DD-RSH-CAM run on sinoite (disilicon dinitride oxide), Sb-on-Si substitution (SbSi) (remark: an unsure finite-size correction; a charge may not be stable; the carriers may be the host's own; the host's gap may be too wide; this method missed its lab check) finished: (4-/5-) transition level above the valence band = 7.62 eV, (4-/5-) transition level below the conduction band = 0.48 eV
rev-vdW-DF2 run on an adlayer of atomic Cl on Al/Ir-terminated IrAl(110), 1.02 nm² cell (remark: the surface itself rearranges) finished: work function of the adsorbate-covered surface at 9.8 per nm² = 5.91 eV, Δq_Bader per adsorbate (mean, negative for electron gain) at 9.8 nm⁻² = -0.63 e
PBEsol run on B19 MoPt, r2SCAN-optimized geometry with lattice parameters b < a < c finished: ballistic conductance per unit area across the (001) plane = 0.506 ×10¹⁵ S/m², ballistic conductance per unit area across the (100) plane = 0.806 ×10¹⁵ S/m², ballistic conductance per unit area across the (010) plane = 0.865 ×10¹⁵ S/m², ballistic conductance per unit area across the (110) plane = 0.926 ×10¹⁵ S/m², ballistic conductance per unit area across the (101) plane = 0.724 ×10¹⁵ S/m², ballistic conductance per unit area across the (011) plane = 0.836 ×10¹⁵ S/m²
r2SCAN-D4//ωB97X-D3(BJ) run on dissociation of RuCl₃ into RuCl₂ and Cl in the gas phase (remark: not checked against measurements) finished: BDE at 0 K = 2.79 eV
RPBE run on orthorhombic hafnium monosilicide in #62, Cl interstitial (Clᵢ) (remark: not checked against measurements) finished: defect formation energy relative to the lowest-energy Cl site at the Hf-rich limit where a native defect becomes spontaneous = 4.75 eV, defect formation energy relative to the lowest-energy Cl site at the Si-rich limit where a native defect becomes spontaneous = 2.82 eV, formation energy relative to the most stable Cl site, at the midpoint of the chemical potential range = 3.05 eV
optB88-vdW//rev-vdW-DF2 run on the reaction CH2NH* → CH2N* + H* on Mo/N-terminated β-Mo2N(001) (remark: not checked against measurements) finished: ΔE_r (each adsorbed species calculated separately) = 0.00 eV
r2SCAN run on a-In–Ga–Zn–O with cation ratio In:Ga:Zn = 1:2:1, Ga atom (neighbours O at 1.82, 1.87, 1.90 and 1.93 Å; nearest metal Zn at 3.20 Å; 2.46 Å from the defect) at interstitial H (charge 0; as H on metal; nearest metals Zn at 1.8 Å, Ga at 2.5 Å, Ga at 2.9 Å, Ga at 3.0 Å and Ga at 3.1 Å) (remark: a learned potential made the glass; this method's Ga and In couplings were 30 to 70% too small in two measured radicals; the isotropic part lacks core polarization; this form is never the stable one in HSE06) finished: ⁶⁹Ga Fermi-contact hyperfine constant = -48.8 MHz, smallest-magnitude ⁶⁹Ga A-tensor principal value = -48.2 MHz, ⁶⁹Ga HFC tensor principal value of intermediate magnitude = -48.9 MHz, ⁶⁹Ga HFC tensor principal value of greatest magnitude = -49.2 MHz
transition-state theory on r2SCAN+rVV10 (no better than guessing on published processes) run on bare Ru(0001) versus methylated amorphous SiO₂ (SiOCH model) with 2.8 Si-CH₃ per nm² and 1.4 OH per nm², initial uptake of tricarbonyl(trimethylenemethane)ruthenium after the inhibitor butylamine (100 Pa; a layer with a one-molecule gap in each cell wherever it stays), precursor supplied at 10 Pa (remark: this method missed its lab check on sticking probabilities; first steps on ideal surfaces, not a film's selectivity; one patch of a glass that a learned potential made; the limits are for a further step that takes 1 s or no time; the slab may have a lower form; this approach missed its lab check on selectivity; uptake on Ru(0001) may be too high; uptake on SiOCH may be too low) finished: lower bound on log10(r_uptake on Ru(0001) / r_uptake on SiOCH) at 250 °C = 9.7, lower bound on log10(r_uptake on Ru(0001) / r_uptake on SiOCH) at 350 °C = 8.9, log10(uptake rate on Ru(0001) / uptake rate on SiOCH) at 250 °C, upper limit = 11.1, log10(uptake rate on Ru(0001) / uptake rate on SiOCH) at 350 °C, upper limit = 12.2
RPBE//rev-vdW-DF2 run on dissociation of adsorbed Al(N(CH₃)₂)2Br into adsorbed Al(N(CH₃)₂)2 and Br on Al-terminated Al₃Ti(110) finished: forward activation barrier from the adsorbed reactant = 0.28 eV, apparent activation barrier, referenced to the gas-phase reactant = -1.04 eV
DD-RSH-CAM run on cubic calcium fluoride, Ta interstitial (Taᵢ) (remark: a lower state may be missing; this method missed its lab check on levels) finished: zero-phonon line energy E_ZPL for capture of a hole by the defect with charge +3 = 6.75 eV, lattice relaxation energy for hole capture by the +3 charge state = 2.20 eV, mean phonon energy ħω for hole capture at q = +3 = 52 meV, lower bound on the Huang–Rhys factor S for hole capture in charge state +3 = 42.3, ΔE_b (classical, nonradiative hole capture, q = +3) = 2.35 eV, emission peak energy for radiative hole capture in charge state +3 = 4.55 eV
ωB97M-V/C-PCM//B3LYP-D4 with no outer waters and a literature proton hydration energy run on aqueous half-reaction [Pt(OH)2(H2O)4]²⁺ + 2 e⁻ ⇌ [Pt(OH)2(H2O)2] + 2 H2O (remark: the same calculation in ωB97M-V/SMD missed its lab check) finished: standard electrode potential vs SHE = 1.56 V
HSE06 ΔSCF on r2SCAN+rVV10 geometries run on (101)-oriented α-cristobalite SiO₂ with a single-silanol surface concentration of 4.9 × 10¹⁴ cm⁻², O atom (in Cl3HHfInO2; bonded to Hf and In) of the adsorbed product of the step In-O-H* + HfCl4 → In-O-HfCl3* + HCl (earlier: InMe3 binds at O-H and loses Me as CH4, then H2O replaces the grafted group's Me with OH, releasing CH4 (twice)), coverage = 0.61/nm2 (remark: its lab check passed, but had no case like this; the product may have lower forms) finished: O 1s XPS binding energy referred to the vacuum level of the surface before adsorption and calibrated to a single measured peak = 536.48 eV, O 1s BE shift from the substrate signal = -1.48 eV